Calculated properties

CuGa3Ge (P3_121, trigonal) by optPBE-vdW (remark: doubtful: it includes the strain energy of another functional's geometry) → energy relative to the composition-weighted average of CuGe4 and CuGa4 in their P3121 forms -18.54 meV atom⁻¹